Computed values

Formula & Case & Theory & Remark & Initial-state O 1s binding-energy shift (relative to its element's mean in the defect-free film) [eV] & Initial-state O 1s binding-energy shift (relative to the same atom without the defect) [eV] \\
\hline
InGaZnO$_4$ in the amorphous phase & O atom (neighbours Ga at 1.93 Å (which has 4 O), Zn at 1.96 Å (3 O), In at 2.13 Å (5 O), In at 2.48 Å (5 O); 2.03 Å from the defect) at an O vacancy (charge +2; the missing O was bonded to 2 In and 1 Zn; nearest metals In at 1.9 Å, In at 2.3 Å, Zn at 2.4 Å, Ga at 3.4 Å and Ga at 3.5 Å) & r2SCAN meta-GGA & not checked against measurements; a learned potential made the glass; includes a lasting rearrangement of the glass; without the cell's charged background, about 0.2 eV higher per unit of positive charge; with the core hole its sign may differ & 0.91 & 0.74 \\